Calculated properties

Crystal; Space group; Case; Method; Remark; Result
reaction 1/2 [CoCl2]2(g) + 5/4 Si2H6(g) → CoSi2(s) + 1/2 SiCl4(g) + 15/4 H2(g); -; -; rev-vdW-DF2; this method missed its lab check, putting depositions too far uphill; "electronic reaction energy ΔE_r -4.23 eV; Gibbs reaction energy at 200 °C, all gases at 1 bar each -5.24 eV; Gibbs reaction energy at 300 °C, all gases at 1 bar each -5.42 eV; Gibbs reaction energy at 400 °C, all gases at 1 bar each -5.61 eV"
reaction Ir(MeCp)(cod)* → Ir(cyclo[CCH2CH2CHCHCH2CH2CH])(MeCp)* + H* on Ir(211) precovered with 5.5 H per nm²; -; 1.82 nm² cell, cod: 1,5-cyclooctadiene; r²SCAN+rVV10//rev-vdW-DF2; "the same calculation in rev-vdW-DF2 missed its lab check on clean surfaces' barriers; the barrier may be far too high, as the path may not begin at the reactant's lowest pose; it binds differently on the clean surface"; ΔE_a,app (covered − clean), with gas-phase reference states 1.59 eV
the reaction Cu(cyclo[CH2CH2CHCHCH2CHCHCH])* → Cu* + cyclo[CH2CH2CHCHCH2CHCHCH]* on Al/Cu-terminated θ-CuAl2(101); -; -; harmonic transition-state theory on RPBE//rev-vdW-DF2; "the saddle has no imaginary mode on a rigid slab; the surface itself rearranges"; "log₁₀ of the forward rate constant k_f (s⁻¹) at 200 °C 3.5; log₁₀ of the forward rate constant k_f (s⁻¹) at 300 °C 5.0; log₁₀ of the forward rate constant k_f (s⁻¹) at 400 °C 6.0; log₁₀(k_−1/s⁻¹), reverse step, per site with θ = 1 for each reacting adsorbate, T = 300 °C 4.3"
*HfHNF → *HfNF + *H on the Hf/N-terminated HfN(100) facet; -; -; RPBE//rev-vdW-DF2; this method puts whole depositions too far uphill; reaction energy with each species adsorbed separately 0.48 eV
rutile SnO2; P42/mnm; Ca on Sn's site, net spin 1 μB at charge -1 and 0 μB at charge -2; r²SCAN; such values missed their lab check; "reorganization energy in charge state -1, from the optimized geometry of charge state -2 0.33 eV; Huang-Rhys parameter for charge state -1, from the relaxed geometry of charge state -2 5.2; effective vibrational energy ħΩ of the charge -1 state along the -1/-2 configuration coordinate 29 meV; reorganization energy in charge state -2, from the optimized geometry of charge state -1 0.35 eV; Huang-Rhys parameter for charge state -2, from the relaxed geometry of charge state -1 5.6; effective vibrational energy ħΩ of the charge -2 state along the -1/-2 configuration coordinate 35 meV"
reaction Ni(acac)2(g) + 6 NH3(g) → Ni(s) + 6 HCN(g) + 4 CO(g) + 13 H2(g); -; acac: acetylacetonate; CCSD(T) with measured sublimation enthalpies; -; ΔH(298 K) of reaction 14.11 eV
amorphous mixed oxide of indium, gallium and zinc in the atomic proportions 2:3:1; -; "Ga atom (bonded to 4 O; to 5 O without the defect; 2.45 Å from the defect) at an O vacancy holding one H (charge +1; as H on metal; the missing O was bonded to 1 In, 1 Ga and 1 Zn; nearest metals In at 1.7 Å, Zn at 2.1 Å, Ga at 2.4 Å, In at 3.2 Å and In at 3.4 Å)"; r²SCAN; "not checked against measurements; a learned potential made the glass; includes a lasting rearrangement of the glass; without the cell's charged background, about 0.2 eV higher per unit of positive charge; with the core hole its sign may differ"; "initial-state Ga 1s core-level binding energy shift relative to the Ga average in the defect-free film 0.41 eV; Ga 1s BE shift (initial state only, same atom, defective minus pristine) 0.06 eV"
amorphous Ga-Zn oxide (Ga:Zn = 1:5); -; "O atom (bonded to 1 Ga and 3 Zn; 3.31 Å from the defect) at an O vacancy holding one H (charge +1; as H on metal; the missing O was bonded to 1 Ga and 3 Zn; nearest metals Zn at 1.9 Å, Ga at 2.0 Å, Zn at 2.0 Å, Zn at 2.4 Å and Zn at 3.1 Å)"; r²SCAN; "not checked against measurements; a learned potential made the glass; without the cell's charged background, about 0.2 eV higher per unit of positive charge; with the core hole its sign may differ"; "initial-state O 1s core-level binding energy shift relative to the O average in the defect-free film 0.40 eV; O 1s BE shift (initial state only, same atom, defective minus pristine) -0.13 eV"